First-principles data

crystal	space group	method	frequency of the lowest Γ-point optical mode (negative values denote imaginary frequencies) [cm^-1]
LiHgSnSb2	P-4m2	WC	31.76